- NbW₂MoTe₈ (space group P-6m2, #187): rVV10 density of states within about 0.4 eV of the Fermi energy 0.288 states/eV per atom
- Mn₅Si₃ (space group P6₃/mcm, #193), +1% axial strain in the [11-20] direction: DFT (LDA) density of states within about 0.4 eV of the Fermi energy 1.115 states/eV per atom, strain energy 1.290 meV per atom, axial stress under uniaxial loading (tensile positive) 4.137 GPa
- MoReCo2P2 (space group Pmn21): DFT (LDA) density of states within about 0.4 eV of the Fermi energy 0.747 states/eV per atom
- WNbO₄ (space group P-42₁m, #113): DFT-PBEsol density of states within about 0.4 eV of the Fermi energy 0.390 states/eV per atom
- HfSi₅C₃Ge₃ (space group Pm, #6): DFT-PBE density of states within about 0.4 eV of the Fermi energy 0.297 states/eV per atom
- LiNb₂O₅ (space group Pnma, #62): DFT-PBEsol (remark: doubtful: a missing or small moment may come from starting with too little spin, or none) density of states within about 0.4 eV of the Fermi energy 0.425 states/eV per atom
- Ti₂NbVO₈ (space group Pmmm, #47), under biaxial strain of -2% in the (100) plane: DFT-PBE density of states within about 0.4 eV of the Fermi energy 0.422 states/eV per atom, spin polarisation near the Fermi level 66.43 %, maximum local spin moment 1.291 μB
- Fe₇O₈ (space group R-3m, #166), -4.5% axial strain in the [0001] direction: DFT-r2SCAN density of states within about 0.4 eV of the Fermi energy 0.601 states/eV per atom, spin polarisation near the Fermi level -26.62 %, maximum local spin moment 3.848 μB
- WTi3O8 (space group C2/m): DFT-PBEsol density of states within about 0.4 eV of the Fermi energy 0.516 states/eV per atom, spin polarisation near the Fermi level 11.16 %, maximum local spin moment 0.145 μB
- Si₈C₇Ge (space group Pm, #6), (100) in-plane biaxial strain of +2%, no out-of-plane cell relaxation: DFT-PBEsol density of states within about 0.4 eV of the Fermi energy 0.080 states/eV per atom, average in-plane stress (tensile positive) 8.517 GPa
- ordered HfSTe₀.₅Se₀.₅ (space group P3m1, #156), under biaxial strain of -1.2% in the (0001) plane: PBE+D3(BJ) density of states within about 0.4 eV of the Fermi energy 0.179 states/eV per atom, strain energy 2.841 meV per atom, average in-plane stress (tensile positive) -1.445 GPa
- LiPdGaF₆ (space group P-31c, #163): DFT (LDA) density of states within about 0.4 eV of the Fermi energy 0.558 states/eV per atom